Calculated properties

Within GGA-PBEsol, S substituting for Cl (next to 1 Cu) in Cs2PdCuCl6 (space group I4/mmm) (1 in 24) is found to have a density of states within about 0.4 eV of the Fermi level of 0.318 states/eV per atom.
The point defect Ni_Cu (8-fold site) in tetragonal Ag5 Cu4 (space group I4/mmm) (dopant: Ni, 12.5%) was studied in HSEsol, where its density of states within about 0.4 eV of the Fermi level equals 0.255 states/eV per atom.
Ni substituting for Ge in A15 Mo3Ge (space group Pm-3n) (12.5% Ni) was studied in GGA-PBEsol, where its density of states within about 0.4 eV of the Fermi level equals 0.508 states/eV per atom.
Cd substituting for Ca in CaPt2In (space group P63/mmc) (1 in 8) was studied in GGA-PBEsol, where its density of states within about 0.4 eV of the Fermi level equals 0.400 states/eV per atom.
Within r²SCAN+rVV10, Ba2HfFeO6 (space group Fm-3m) is found to have a density of states within about 0.4 eV of the Fermi level of 0.158 states/eV per atom, a spin polarisation near the Fermi level of 98.19 % and a largest spin moment on one atom of 3.481 μB.
The point defect Vac_Cu^{0} in tetragonal Ag1 Cu2 I4 (space group P-42m) (28-atom simulation cell) was studied in GFN1-xTB (tight binding), where its density of states within about 0.4 eV of the Fermi level equals 1.543 states/eV per atom.
The point defect Vac_Zn^{0} (site 3 of 3) in tetragonal Au3 Ba2 Sn1 Zn4 (space group P-4m2) (30-atom simulation cell) was studied in BEEF-vdW, where its density of states within about 0.4 eV of the Fermi level equals 0.514 states/eV per atom.
The point defect Ir_Co (site 1 of 3) in monoclinic Al6 Co5 Ru1 (space group C2/m) (1 out of 15) was studied in HSE, where its density of states within about 0.4 eV of the Fermi level equals 0.133 states/eV per atom.